First-principles data

At the SCAN+rVV10 level, a (0001)-oriented surface of Rh₂Cr (space group P6₃/mmc, no. 194) (film thickness 19.1 Å) (remark: doubtful: it includes the strain energy of another functional's geometry) shows a surface energy σ of 1.78 J m-2.

According to DFT-PBEsol, the (110) surface of Ru2ZnAl3 (space group P4/mmm) (8.8 Å film) has a surface energy σ of 1.81 J m-2.

At the DFT-PBEsol level, a (010)-oriented surface of BaN₃Cl (space group P2₁/m, no. 11) (film thickness 8.9 Å) shows a surface energy σ of 0.33 J m-2.

At the optB88-vdW level, a (100)-oriented surface of Al₂Pt₅Y (space group I4/mmm, no. 139) (film thickness 4.1 Å) (remark: doubtful: it includes the strain energy of another functional's geometry) shows a surface energy σ of 1.76 J m-2.

At the DFT-PBEsol level, the (100) surface of TaPd3 (space group Pmmn) (6.8 Å film) shows a surface energy σ of 2.05 J m-2.

According to SCAN+rVV10, a (110)-oriented surface of In₄MgSr₅ (space group P4/mmm, no. 123) (film thickness 11.4 Å) (remark: doubtful: it includes the strain energy of another functional's geometry) has a surface energy σ of 0.66 J m-2.

According to DFT-HSE06, a (11-20)-oriented surface of Ni₂Pt₇ (space group P-31m, no. 162) (film thickness 4.7 Å) (remark: doubtful: it includes the strain energy of another functional's geometry) has a surface energy σ of 2.03 J m-2.

According to r²SCAN+SOC, a (001)-oriented surface of Zn₃Ir₂Ca₃ (space group Cmcm, no. 63) (film thickness 7.4 Å) (remark: doubtful: it includes the strain energy of another functional's geometry) has a surface energy σ of 0.89 J m-2.